DFT results

Q: What does GGA-PBEsol give for the band of the Si-C stretch of CH3 bonded to Si (mixed with the wag of SiH2 bonded to C and Si; one mode per cell) at the reacting site before the step SiH2CH3* → SiH* + CH4(g) (at two bonded surface atoms (Si-SiH2CH3 and Si-H)) on Si(110) surface with all other sites capped by H (slab model with a cell area of 1.3 nm²)?
A: The harmonic frequency ω is 688 cm^-1.

Q: What does PBEsol at r²SCAN's lattice give for B on Si's site next to C on O's site in α-quartz SiO2 in P3221 (charge +1, C1 symmetry, local vibrational mode: the highest of 4, mainly a stretch of O-C) (remark: its lab check passed, but had no case like this)?
A: The harmonic frequency ω is 1481 cm^-1.

Q: What does HSE06 at r²SCAN's lattice give for a H–H defect pair (H(i)–H(i)) in polar orthorhombic hafnia in Pca21 (charge 0, C1 symmetry, local vibrational mode: the highest of 4, mainly a stretch of H-H)?
A: The harmonic frequency ω is 4261 cm^-1.

Task: estimate the r²SCAN result for a B–H defect pair (B(Si)–H(i)) in beta-silicon nitride (charge 0, C1 symmetry, local vibrational mode: the 3rd highest of 4, mainly a stretch of N-B) (remark: may lie within the host's longitudinal optical band).
Answer: harmonic frequency ω 1157 cm^-1, harmonic local-mode frequency with boron-10 substituted for the defect's boron-11 atom 1180 cm^-1 and mode wavenumber in the harmonic approximation (one N 1.47 Å from the defect's B labelled as ¹⁵N rather than ¹⁴N) 1149 cm^-1